First-principles data

RPBE//rev-vdW-DF2 predicts that MoO2Cl2* + Al* → MoO2Cl* + AlCl* over Mo(321) at an Al precoverage of 5.4 per nm² (slab area 1.11 × 10⁻¹⁴ cm² per cell) (remark: it may split as it lands) has an E_act vs. separately adsorbed reactants of 0.37 eV.
RPBE//rev-vdW-DF2 predicts that the reaction Ir(C2H4)2(Cp)* + H* → Ir(C2H4)2* + CpH* on Ir(211) (remark: an adsorbate's ring lies on the surface, and has nearly left its metal; a lower path, on which other bonds change too, may exist; the path's real top is probably higher; only an estimate, as no saddle converged) has an E_act vs. separately adsorbed reactants of 1.54 eV.